Calculated properties

cubic Ag [Fm-3m], vacancy-trapped chlorine, Cl in 12-fold Ag coordination | r2SCAN meta-GGA | Cl vibrational energy ħω (lowest of three modes, frozen host lattice) 14 meV | Cl LVM energy (middle of 3 modes, fixed host) 14 meV | energy of the highest of the three local vibrational modes of Cl in a frozen host lattice 14 meV
hexagonal TaN [P-6m2], Cl_i migration, at rest: Cl in a N site, N expelled, highest 3D-diffusion saddle, Cl with 1 N neighbours, host N off lattice sites | r2SCAN meta-GGA | ħω of Cl (softer of two modes perpendicular to the path, fixed host) 51 meV | ħω of Cl (stiffer of two modes perpendicular to the path, fixed host) 75 meV
Ni3Si [Pm-3m], Cl trapped at a vacancy of Si, Cl next to 12 Ni | r2SCAN meta-GGA | Cl vibrational energy ħω (lowest of three modes, frozen host lattice) 16 meV | Cl LVM energy (middle of 3 modes, fixed host) 16 meV | energy of the highest of the three local vibrational modes of Cl in a frozen host lattice 16 meV
TaB2 [P6/mmm], Cl trapped at a vacancy of Ta, Cl next to 10 B and 2 Ta | r2SCAN meta-GGA (remark: the real crystal is probably full of vacancies, unlike this ideal one) | Cl vibrational energy ħω (lowest of three modes, frozen host lattice) 30 meV | Cl LVM energy (middle of 3 modes, fixed host) 34 meV | energy of the highest of the three local vibrational modes of Cl in a frozen host lattice 41 meV